Computed values

## F5N2P (P1)
HSE06+D3(BJ) results
cell volume per atom: 17 A^3/atom